Computed values

[r²SCAN] TaRu2Al (space group P4/mmm): density of states within about 0.2 eV of the Fermi level = 0.212 states/eV per atom, mean Fermi velocity = 4.810 10⁵ m/s
[PBEsol] CuCo₂Ni (space group Pmm2), +1.12% shear strain between [100] and [001]: density of states within about 0.2 eV of the Fermi level = 1.093 states/eV per atom, mean Fermi velocity = 2.524 10⁵ m/s, spin polarisation near the Fermi level = -71.00 %, largest spin moment on one atom = 1.675 μB
[rSCAN] B2 TaRu (space group Pm-3m): density of states within about 0.2 eV of the Fermi level = 1.510 states/eV per atom, mean Fermi velocity = 3.398 10⁵ m/s
[r²SCAN] MoPt2-type VPt2 (space group Immm): density of states within about 0.2 eV of the Fermi level = 0.648 states/eV per atom, mean Fermi velocity = 4.921 10⁵ m/s
[PBE] Ti₂PdNiSi₄ (space group Pm) (remark: doubtful): density of states within about 0.2 eV of the Fermi level = 0.325 states/eV per atom
[PBE] Pb2TiBiO6 (space group Fm-3m), at 4 GPa: density of states within about 0.2 eV of the Fermi level = 0.205 states/eV per atom
[LDA] TaZrTi₂N₄ (space group C2/m): density of states within about 0.2 eV of the Fermi level = 0.407 states/eV per atom
[PBEsol] IrPt3Si4 (space group Pm): density of states within about 0.2 eV of the Fermi level = 0.245 states/eV per atom
[revPBE] T′-La2PdO4 (space group I4/mmm), at 2 GPa (remark: doubtful): density of states within about 0.2 eV of the Fermi level = 0.363 states/eV per atom
[PBE] RuNiSi₄ (space group R-3m): density of states within about 0.2 eV of the Fermi level = 0.345 states/eV per atom
[r²SCAN] SrFe₂SnO₆ (space group P4/mmm) (remark: doubtful): density of states within about 0.2 eV of the Fermi level = 0.286 states/eV per atom
[rev-vdW-DF2] TiTaSeTe₃ (space group P3m1): density of states within about 0.2 eV of the Fermi level = 0.727 states/eV per atom